Formula  Space group  Case  Theory  Remark  S at carrier concentration 1e+18 cm⁻³ and T = 600 K [μV/K]  S at carrier concentration 1e+19 cm⁻³ and T = 600 K [μV/K]  S at carrier concentration 1e+20 cm⁻³ and T = 600 K [μV/K]  S at carrier concentration 1e+21 cm⁻³ and T = 600 K [μV/K]
BeSiAsP  I212121  holes  r2SCAN + SOC  -  600  404  220  83
Ag2HgI4  I-4  holes  HSE06 + SOC  -  613  416  228  81
pyrite-type silicon diarsenide  Pa-3, cubic  electron transport  r2SCAN + SOC  The undoped crystal's own electrons and holes change the coefficient by 10 μV/K or more up to 10²¹ per cm³ at 300 K, up to 10²¹ at 600 K and up to 10²¹ at 900 K, and the second set's often at heavier doping and lower temperature too. Those values, of which some even have their sign reversed, hang on the overlap, and on giving electrons and holes the same relaxation time. r2SCAN can close a real gap. HSE06 gives these bands no gap  10  10  10  5
O3Sr  Aea2, orthorhombic  valence-band holes  r2SCAN + SOC  -  686  488  293  122